Within r2SCAN, the (110) surface of Cu3Au-type MnZn$_3$ (half a plane of MnZn termination above 2 Zn) is found to have an outward relaxation of surface Mn atoms relative to the slab center of 0.00 Å and an outward relaxation of surface Zn atoms relative to the slab center of -0.06 Å.
The (0001) surface of CrRhAs (space group P-62m) (ending in Cr3As over Rh3As2 and, on the other side, ending in Rh3As2 over Cr3As) was studied in r2SCAN, where its average surface energy of the two slab faces equals 1.51 J/m2 and its average isotropic surface stress (positive = tensile) equals 1.3 N/m.
YSnOS$_2$ (space group P4/nmm) was studied in r2SCAN+rVV10, where its E$_{exfol}$ equals 28.3 meV/Å^2, its E$_{exf}$ equals 40 meV/atom, its N(E$_F$) of the monolayer equals 0.12 per eV per atom, its monolayer work function equals 5.20 eV and its layer thickness d (between outermost atomic centres) equals 11.27 Å.
The (100) surface of CaAu$_5$ (space group F-43m) (half a plane of Au termination above 2 Au) was studied in r2SCAN, where its E$_{surf}$ equals 0.86 J/m2.